Computed values

Compound & Space group & System & Theory & Remark & Directionally averaged hole effective mass (harmonic mean) [m_e] \\
\hline
AgBC$_{4}$N$_{4}$ & No. 215 & under 6 GPa pressure & vdW-DF-cx & doubtful & 2.886 \\